Task: estimate the HSE06 on r2SCAN geometries result for a Ga atom (bonded to 4 O at 1.79 to 1.91 Å) in amorphous oxide with a metal composition of In:Ga:Zn = 3:2:1 (defect-free, quenched sample 7) (remark: such values missed their lab check; a learned potential made the glass; the sign means little, as η is near 1).
Answer: quadrupole coupling C_Q of ⁷¹Ga -23.7 MHz

Q: What does optB88-vdW//rev-vdW-DF2 give for CC(O)CC(CF3)O adsorbed on Al/Cu-terminated θ-CuAl2(101) (remark: the same calculation in rev-vdW-DF2 missed its lab check)?
A: The formation energy (against CH4(g), H2O(g), HF(g) and H2(g)) is 7.55 eV.

Task: estimate the HSE06 + one-dimensional multiphonon theory result for a fluorine dopant on a nitrogen site paired with a manganese dopant on a gallium site in hexagonal GaN (net spin 4 μB at charge 0 and 5 μB at charge -1) (remark: one charge is never the lowest (negative U); may be a broken-symmetry spin state; it has rearranged away from the named sites; such values missed their lab check badly, and real capture can be far faster).
Answer: direct multiphonon capture cross-section at 300 K (electron capture at charge 0) 5.2e-16 cm², direct multiphonon capture cross-section at 150 K (electron capture at charge 0) 8e-18 cm², direct multiphonon capture cross-section at 450 K (electron capture at charge 0) 2.3e-15 cm², direct multiphonon capture coefficient at 300 K (electron capture at charge 0) 1.4e-08 cm³/s and activation energy of the capture cross-section near 300 K (electron capture at charge 0) 0.12 eV

Task: estimate the harmonic transition-state theory on optB88-vdW//rev-vdW-DF2 result for the elementary step RuH(PF3)4* → RuH(PF3)3* + PF3* on RuAl(110) with mixed Al/Ru termination (remark: the same calculation in rev-vdW-DF2 missed its lab check on barriers; a lower path, on which other bonds change too, may exist).
Answer: log10 of the forward rate constant in s⁻¹ (200 °C) 10.1, log10 of the forward rate constant in s⁻¹ (300 °C) 10.7, log10 of the forward rate constant in s⁻¹ (400 °C) 11.2 and log10 of the backward rate constant in s⁻¹ (300 °C, per site at unit coverages) -0.4

Q: What does ωB97M-V/SMD//B3LYP-D4 give for F⁻-mediated splitting of MoO2(OH)-OMoO2OH (MoO3 model cluster) at its Mo–O bond under aqueous conditions (2 further explicit waters, etchant at 1 mol/L, a path on which the metal first binds the new group) (remark: this method missed its lab check; the change with temperature is unreliable; the metal has fewer neighbors than in many solids, so may react far more easily than its film; the metal may hold too few waters; ωB97M-V's barriers on metals are below measured ones; forms with a further bridge, which can be much lower, were left out)?
A: The Gibbs energy barrier at 80 °C (largest rise from the reactants or any minimum reached first) is 47.0 kJ/mol and the log10 of the Eyring rate per bond in s⁻¹ (80 °C, 1 mol/L of etchant) is 5.9.

Task: estimate the HISS result for a silicon dangling bond backed by two Si and one Ge near the interface of SiO2 on Si0.5Ge0.5(001) biaxially strained to Si (0.8 Å into the Si0.5Ge0.5 from interface 2, total charge 0, reaction: Si• + HCl → Si-Cl + H) (remark: one path at one site in one model; not checked against measurements).
Answer: reaction energy from separated reactants to separated products 1.13 eV

Q: What does rev-vdW-DF2 give for the surface reaction MoOCl4(ad) → MoCl4(ad) + O(ad) on the Si termination of tetragonal MoSi2(112) in the presence of preadsorbed Si (16.9 atoms per nm²) (1.24 nm² cell) (remark: this method puts whole depositions too far uphill; the surface itself rearranges; the layer rearranges into a lower form than its reference; the layer has a lower arrangement that the search missed)?
A: The reaction energy (each species adsorbed separately) is -1.38 eV.

Task: estimate the r2SCAN+rVV10 result for the reaction Zr(NMe2)4 → Zr(NMe2)3* + NMe2* (dissociative adsorption) on bare anatase TiO2(101) (1.16 nm² cell) (remark: crowded by its periodic images; the saddle covers only a later part of the step; charges from the smooth valence density).
Answer: total Bader charge of the atoms that came from the gas (at the transition state) 0.42 e

Q: What does DD-PBE0 on HSE06 geometries give for a carbon dopant on an oxygen site paired with interstitial hydrogen in bixbyite In2O3 (space group Ia-3) (charge 0, spin 1/2, about C1 symmetry) (remark: this charge is never the stable one)?
A: The net spin on all the C atoms is 0.65 electrons, the net spin on all the H atoms is 0.07 electrons, the net spin on all the In atoms is 0.06 electrons and the net spin on all the O atoms is 0.23 electrons.

Q: What does DFT (r2SCAN) give for an O atom (bonded to 1 In and 2 Ga; 3.55 Å from the defect) at interstitial H (charge +1; as a hydroxyl; nearest metals Ga at 2.5 Å, In at 2.6 Å, Ga at 2.6 Å, Ga at 2.7 Å and In at 2.8 Å) in amorphous In-Ga oxide (In:Ga = 1:5) (remark: not checked against measurements; a learned potential made the glass; without the cell's charged background, about 0.2 eV higher per unit of positive charge; with the core hole its sign may differ)?
A: The initial-state O 1s binding-energy shift (relative to its element's mean in the defect-free film) is -0.34 eV and the initial-state O 1s binding-energy shift (relative to the same atom without the defect) is 0.00 eV.

Q: What does DFT (r2SCAN) give for an N vacancy with added O near the interface of Al2O3 on GaN(0001) (6.2 Å into the GaN from interface 2, the N face, (000-1), of GaN against Al2O3) (remark: one site in one model; not checked against measurements)?
A: The binding energy (positive if bound) relative to a free O atom (charge +1 before and after) is 8.21 eV, the binding energy (positive if bound) relative to a free O atom (Fermi level at the VBM of GaN) is 8.21 eV, the binding energy (positive if bound) relative to a free O atom (Fermi level at mid-gap of GaN) is 8.21 eV and the binding energy (positive if bound) relative to a free O atom (Fermi level at the CBM of GaN) is 8.19 eV.

Task: estimate the PBE0-D3(BJ)/SMD//B3LYP-D4 result for HF2⁻-mediated Si–O bond scission in the SiO2 model cluster Si(OH)2F-OSiH3 in water (4 further explicit waters, etchant at 1 mol/L, associative path) (remark: this method missed its lab check).
Answer: Gibbs energy of the reactant complex relative to the separated reactants (25 °C) 3.9 kJ/mol, Gibbs energy of the first transition state relative to the separated reactants (Si-F forms, 25 °C) 27.2 kJ/mol, Gibbs energy of the first intermediate relative to the separated reactants (adduct, 25 °C) 7.0 kJ/mol, Gibbs energy of the second intermediate relative to the separated reactants (adduct, 25 °C) 32.9 kJ/mol, Gibbs energy of the third transition state relative to the separated reactants (Si-O breaks, 25 °C) 35.3 kJ/mol and Gibbs energy of the product complex relative to the separated reactants (25 °C) -3.4 kJ/mol

Q: What does DFT (PBEsol) give for Co diffusion in bulk Ru (remark: the same calculation in r2SCAN missed its lab check)?
A: The energy of the substitutional Co above the most stable state of Co there is 0.00 eV and the energy of the pair of substitutional Co and a vacancy on Ru sites above the most stable state of Co there is 3.02 eV.

Q: What does hybrid DFT (HSE06) give for a ruthenium dopant on an aluminum site in wurtzite AlN (charge -1, spin 1, about C3v symmetry, nucleus: N with 3 Al at 1.82 to 1.85 Å and 1 Ru at 2.12 Å, 2.12 Å from the atom with the most spin, mean of 3 alike) (remark: the ground state is unsure)?
A: The isotropic ¹⁴N hyperfine coupling a is 3.56 MHz, the axial ¹⁴N hyperfine coupling b (A∥ = a + 2b) is -1.37 MHz, the quadrupole coupling eQVzz/h of ¹⁴N is 0.89 MHz, the field-gradient asymmetry η is 0.03, the net spin on the atom (in its Voronoi cell) is 0.102 electrons and the net s spin on the atom (in its PAW sphere) is 0.003 electrons.

Q: What does r2SCAN with HSE06 band edges give for a germanium dopant on a phosphorus site in ordered Ga0.75Al0.25P (space group P-43m) (an ordered alloy, in the growth that favours it most, with chemical potentials relative to the elements of 0 eV for Ge and -1.05 eV for P) (remark: not checked against measurements)?
A: The formation energy with Fermi level at valence band top (charge +1) is 0.97 eV, the formation energy with Fermi level at valence band top (charge 0) is 1.18 eV, the formation energy with Fermi level at valence band top (charge -1) is 1.72 eV and the formation energy with Fermi level in mid gap is 0.57 eV.

Q: What does HSE06 on r2SCAN geometries give for a Zn atom (neighbours O at 1.95, 1.99 and 2.07 Å; nearest metal Ga at 2.84 Å; 1.66 Å from the defect) at an O vacancy (charge +1; the missing O was bonded to 2 Ga and 1 Zn; nearest metals Ga at 1.7 Å, Zn at 1.7 Å, Ga at 2.9 Å, Ga at 3.1 Å and Ga at 3.3 Å) in amorphous In-Ga-Zn oxide (In:Ga:Zn = 1:4:1) (remark: a learned potential made the glass; this form is never the stable one in HSE06)?
A: The net s spin on the atom (in its PAW sphere) is 0.022 electrons, the net p spin on the atom (in its PAW sphere) is 0.021 electrons and the net d spin on the atom (in its PAW sphere) is 0.016 electrons.

Q: What does DFT (r2SCAN) give for α-Ga2O3 (R-3c) with Ce on 3.12% of the Ga sites (1.3×10²¹ cm⁻³) (periodic array of neutral dopants, at the undoped r2SCAN lattice, no spin-orbit coupling) (remark: not checked against measurements; dopant states pin the Fermi level, so the carrier count is an estimate; the valence band edge is ill-defined)?
A: The mean energy of the lowest majority-spin Ce f level in the conduction band (above the valence band edge) is 4.16 eV, the bottom of the lowest majority-spin Ce f level in the conduction band (above the valence band edge) is 4.14 eV, the top of the lowest majority-spin Ce f level in the conduction band (above the valence band edge) is 4.16 eV, the filling of the lowest majority-spin Ce f level in the conduction band is 91 % and the share on Ce of the lowest majority-spin Ce f level in the conduction band is 97 %.

Q: What does DFT (r2SCAN) give for an O atom (bonded to 1 Ga and 3 Zn; 3.05 Å from the defect) at an O vacancy (charge +2; the missing O was bonded to 1 Ga and 2 Zn; nearest metals Zn at 2.0 Å, Zn at 2.7 Å, Ga at 2.7 Å, Zn at 2.8 Å and Zn at 3.0 Å) in gallium zinc oxide (amorphous, 1 Ga per 5 Zn) (remark: such values missed their lab check; a learned potential made the glass; includes a lasting rearrangement of the glass)?
A: The quadrupole coupling C_Q of ¹⁷O is 1.88 MHz and the field-gradient asymmetry η is 0.83.

Task: estimate the LAK on r2SCAN geometries result for an In atom (bonded to 5 O; 2.32 Å from the defect) at an O vacancy (charge +2; the missing O was bonded to 2 In and 1 Zn; nearest metals In at 2.1 Å, Zn at 2.2 Å, In at 2.3 Å, Zn at 2.6 Å and Zn at 3.2 Å) in indium zinc oxide (amorphous, 1 In per 2 Zn) (remark: such values missed their lab check, which had only other elements; a learned potential made the glass).
Answer: quadrupole coupling C_Q of ¹¹⁵In -304 MHz

Task: estimate the DFT (r2SCAN) result for an O atom (bonded to 1 Ga and 2 Zn at 1.78 to 1.96 Å) in gallium zinc oxide (amorphous, 1 Ga per 2 Zn) (defect-free, quenched sample 5) (remark: such values missed their lab check; a learned potential made the glass; the sign means little, as η is near 1).
Answer: quadrupole coupling C_Q of ¹⁷O -4.52 MHz and field-gradient asymmetry η 0.91

Q: What does ωB97M-V/C-PCM//B3LYP-D4 give for H2O2/F⁻ oxidation of the Ge-Ge bond in GeH(GeH3)(OH)-GeH3, a cluster model of germanium, in water (3 further explicit waters, etchant at 1 mol/L, its parts already together, one-step oxidation) (remark: this method missed its lab check; ωB97M-V's barriers for Ge and SiGe are far above those from measured etch rates)?
A: The Gibbs energy barrier at 25 °C (largest rise from the reactants or any minimum reached first) is 141.0 kJ/mol and the log10 of the Eyring rate per bond in s⁻¹ (25 °C, 1 mol/L of preassociated etchant) is -11.9.

Q: What does r2SCAN+rVV10 give for the reaction La-O + H2S → La-SH + H-O of one molecule with one La-O bond in La2Si2O7 (amorphous) (at one 2.64 Å bond picked for a low transition state and for a low product, with the attacked La bonded to 9 O, and the leaving O to 3 La at angles of 95° and 138° to the bond) (remark: a learned potential made the glass; other bonds change too; the attacked bond doesn't fully break)?
A: The zero-point correction to the transition-state energy (relative to the free gas and the empty glass) is 0.08 eV and the zero-point correction to the reaction energy (from the free gas and the empty glass) is 0.15 eV.

Task: estimate the ωB97M-V/SMD//B3LYP-D4 result for the breaking of the silicon-silicon bond in SiF3-SiH2F (a molecular model of silicon) by the OH⁻ ion in water (3 further explicit waters, etchant at 1 mol/L, associative path) (remark: this method missed its lab check; no saddle was found, so a constrained structure stands in for it).
Answer: electronic energy of the first transition state relative to the separated reactants (Si-O forms) -31.6 kJ/mol

Task: estimate the DFT (r2SCAN) result for a carbon dopant on an oxygen site paired with a silicon dopant on a zirconium site in baddeleyite (ZrO2) (charge +3, at a 3-fold site of O, C1 symmetry, local vibrational mode: the highest of 3, mainly a stretch of O-C) (remark: its lab check passed, but had no case like this).
Answer: isotope shift of the harmonic wavenumber (¹³C in place of ¹²C at the defect's C) -30.9 cm-1, isotope shift of the harmonic wavenumber (³⁰Si in place of ²⁸Si at the defect's Si) -0.8 cm-1 and isotope shift of the harmonic wavenumber (¹⁸O in place of ¹⁶O at an O 1.33 Å from the defect's C) -21.9 cm-1

Q: What does DFT (LDA) give for (Al, P):HfO2, antipolar orthorhombic Pbca, Al/(all cations) = 9.38%, P/(all cations) = 9.38% (stress-free, one quasi-random Hf26Al3P3O64 cell) (remark: not checked against measurements)?
A: The energy relative to the monoclinic phase is 159.1 meV per formula unit.

Q: What does hybrid DFT (HSE06) give for Fe on Al's site in rhombohedral LaAlO3 (space group R-3c) (net spin 4 μB at charge +1 and 5 μB at charge 0) (remark: the carrier changes its orbital on the way; such barriers missed their lab check, and real ones can be far lower)?
A: The classical capture barrier from the configuration-coordinate curves (electron capture at charge +1) is 1.52 eV, the Marcus capture barrier (electron capture at charge +1) is 2.34 eV and the Marcus capture barrier (hole capture at charge 0) is 0.01 eV.

Q: What does DD-PBE0 on HSE06 geometries give for Si on Hf's site next to a vacancy of Hf in HfSiO4 (space group I41/amd) (charge -1, spin 1/2, about C1 symmetry, nucleus: Si with 4 O at 1.59 to 1.67 Å, part of the defect, 3.94 Å from the atom with the most spin) (remark: the isotropic part lacks core polarization)?
A: The isotropic ²⁹Si hyperfine coupling a is 0.02 MHz and the axial ²⁹Si hyperfine coupling b (A∥ = a + 2b) is -0.22 MHz.

Q: What does rev-vdW-DF2//r2SCAN+rVV10 give for the etch step *PdBr + *Br → PdBr2(g) (the Pd is an adatom, and takes Br from the terrace) on Pd(111) bearing 3.8 terrace Br per nm² (1.05 nm² cell) (remark: not checked against measurements; its electronic state is in doubt; the open-shell product is less sure)?
A: The reaction energy (to the separated products) is 3.31 eV, the desorption energy of the gaseous product is 3.65 eV and the desorption energy of the gaseous product (from its lowest adsorbed form found) is 3.72 eV.

Task: estimate the hybrid DFT (HSE06) result for a boron dopant on a silicon site paired with a sulfur dopant on an oxygen site in alpha-quartz SiO2 (charge 0, spin 1/2, about C1 symmetry, nucleus: O with 2 Si at 1.61 to 1.62 Å, 2.96 Å from the atom with the most spin).
Answer: principal ¹⁷O hyperfine value (smallest in size) 1.72 MHz, principal ¹⁷O hyperfine value (middle in size) 1.77 MHz, principal ¹⁷O hyperfine value (largest in size) -8.71 MHz and core-polarization part of the isotropic ¹⁷O hyperfine coupling 2.62 MHz

Q: What does PBEsol on r2SCAN geometries give for interstitial O (1.9 Å into the amorphous Al2O3 from the electrode's outer plane; nearest its centre are O at 0.0 Å, Al at 1.9 Å and Al at 1.9 Å) in a stack of amorphous Al2O3 film with TiN(001) top and bottom electrodes (remark: atoms' shifts narrowly missed their lab check; one small model of the interface; the stack has a lower, rebuilt form; includes a wider rearrangement of the stack)?
A: The initial-state O 1s binding-energy shift caused by the defect (one atom 3.1 Å from the defect's centre, the lower in value of 2 sorts there) is -0.32 eV, the initial-state O 1s binding-energy shift caused by the defect (one atom 3.1 Å from the defect's centre, the higher in value of 2 sorts there) is -0.15 eV and the initial-state Al 2p binding-energy shift caused by the defect (one atom 3.2 Å from the defect's centre) is -0.81 eV.

Task: estimate the HISS result for near-interface Si dangling bond (back bonds: 2 Si, 1 O) in HfSiO4 on Si(001) (0.6 Å into the Si from interface 2, the lower (001) face of Si against HfSiO4, total charge +1, reaction: Si-H → bare Si + H in a nearby bond) (remark: one path at one site in one model; the products have a lower arrangement; the same calculation in HSE06 missed its lab check).
Answer: energy of the final state relative to the neutral passivated site alone and a hole at the valence edge of Si 1.71 eV

Q: What does rev-vdW-DF2 give for an ordered monolayer of the carboxylic acid C7H6O2 (R-COOH → RCOO* + ½ H2, R = phenyl) on bare ZrN(100) (3.82 molecules per nm², 2 per cell) (remark: this kind of calculation missed its lab check; such tilts were far too large)?
A: The mean tilt of the tails from the surface normal is 0.0 degrees.